formula	case	theory	remark	energy with respect to the bulk monoclinic (P21/c) phase and isolated H$_2$O at 0 K [meV per cation]
freestanding (010)-oriented ZrO$_2$ thin film 2 cation layers thick, cut from the ferroelectric orthorhombic Pca2_1 phase	c-axis polarization, 2 H$_2$O added to each side of the slab, in-plane cell area 27 Å²	r²SCAN on r²SCAN+rVV10 geometries	not checked against measurements	-78.1